compound, symmetry, theory, remark, result
BaPb2I6, P-31m, r2SCAN+rVV10, -, formation energy -1.15 eV per atom
LaCoSi3, I4mm, DFT-PBEsol, -, resistivity at 300 K of a square wire 8 nm wide 41.2 μΩ cm
PbScO2F, P4/mmm, DFT (r2SCAN), -, density 7.28 g/cm³; energy above competing phases 167 meV/atom; cohesive energy 5.47 eV/atom
LiAlI4 (lithium tetraiodoaluminate), I-4, DFT (LDA), -, largest longitudinal piezoelectric stress coefficient e 0.07 C/m²; largest longitudinal piezoelectric strain coefficient d 6.1 pC/N; largest longitudinal piezoelectric voltage coefficient g 129.0 mV m/N; largest piezoelectric shear coefficient of any cut 22.1 pC/N; hydrostatic piezoelectric coefficient 0.0 pC/N; largest coupling k² of a plate's longitudinal thickness vibration 0.5 %
DySbOSe2, Pmn21, DFT (r2SCAN), 4f levels left out, calculated band gap 0.18 eV
SnGe3Te4, R3m, r2SCAN+rVV10, -, formation energy -0.09 eV per atom
K2NbO3(OH), P1, hybrid DFT (HSE06), -, calculated least direct gap 3.83 eV
PtCuBi, F-43m, r2SCAN+rVV10, -, net magnetic moment 0.00 μB per atom
LiTlC4O4, I-4, DFT (r2SCAN), -, density 3.77 g/cm³; energy above competing phases 333 meV/atom; cohesive energy 5.39 eV/atom
wurtzite MgS, P63mc, r2SCAN+rVV10, -, mean electron effective mass 0.28 electron masses
Rb2HfSe3, R-3, hybrid DFT (HSE06), -, calculated least direct gap 2.88 eV
Li2Br3O2(ClO2), P-1, hybrid DFT (HSE06), -, calculated band gap 3.04 eV
SrGaSbO, P3m1, DFT (r2SCAN), -, formation energy -1.62 eV per atom
LiHfPd2, Fm-3m, DFT (r2SCAN), -, formation energy -0.60 eV per atom
ScRhH3, Pm-3m, DFT (r2SCAN), -, net magnetic moment 0.00 μB per atom
Na2Pb5Sn, P4/mmm, PBEsol with the coupling to phonons, -, Sommerfeld coefficient γ 22.06 mJ/(mol K²)
Y2Rh3Si, P63/mmc, r2SCAN+rVV10, -, net magnetic moment 0.00 μB per atom
HgSb2S4, C2/m, DFT (r2SCAN), -, formation energy -0.27 eV per atom
SrNbO3, P4/mbm, DFT (r2SCAN), -, density 5.80 g/cm³; energy above competing phases 0 meV/atom; cohesive energy 6.45 eV/atom; states at Fermi level 0.25 per eV per atom
MgHg(CO3)2, R-3, DFT (r2SCAN), -, density 5.38 g/cm³; energy above competing phases -10 meV/atom; cohesive energy 5.07 eV/atom
Pd3CdTl2, P6/mmm, hybrid DFT (HSE06), -, net magnetic moment 0.00 μB per atom
CrTeCl, I41md, r2SCAN+rVV10, -, mean electron effective mass 0.86 electron masses
CsLu2F7, Cmmm, DFT (r2SCAN), -, static dielectric constant 7.3
LiMgGa, P-3m1, DFT (r2SCAN), -, density 3.18 g/cm³; energy above competing phases 63 meV/atom; cohesive energy 2.24 eV/atom; states at Fermi level 0.24 per eV per atom